Within RPBE, CF on H-covered Ru(0001) (θ_H = 1 ML, fcc hollows) (adsorbed without dissociation, 0.99/nm²) (remark: at best metastable, as a reacted form is lower in r2SCAN+rVV10; a bond of the surface opens) is found to have a shortest bond from adsorbate C to surface Ru of 2.02 Å.
Within optB88-vdW//r2SCAN+rVV10, the reaction O-H* + MoO2Cl2 → O-MoO2Cl* + HCl at a full inhibitor layer of trimethoxy(propyl)silane (bound by Si(nPr)(OMe)3 + H* → SiC5H13O2* + CH4O; 2.5 per nm²) on amorphous HfO2 with 6.7 OH/nm² (1.19 nm² supercell) (remark: not checked against measurements; from a constrained structure, not a true saddle; one patch of a glass that a learned potential made) is found to have a transition-state energy (relative to the separated reactants) of 0.91 eV, an activation barrier (from the adsorbed state) of 1.43 eV and a shift of the transition-state energy by the inhibitor (inhibited less uninhibited surface, each at its best site) of 1.88 eV.